Calculated properties

1. ZrNb2V3Ir2 [C2]: PET-MAD-S 1.6 (machine-learned potential) bulk modulus B 182 GPa
2. Rh2Al3 [P-3m1], neutral Al vacancy (6-fold site), 30-atom cell: PBEsol+DMFT largest long-lived d-shell local moment in the paramagnetic state 0.061 μB, instantaneous d-shell moment (maximum over sites) 1.111 μB
3. Co2NiGa3 [#164]: PBEsol unit-cell edge length a 4.037 angstrom, c-axis length 9.882 angstrom, density 9.183 g cm⁻³, mean nearest-neighbour distance 2.461 angstrom, separation of the closest pair of atoms 2.452 angstrom
4. Cu2AlTeSe2 [#36]: r2SCAN+D3(BJ) heat of formation -0.42 eV per atom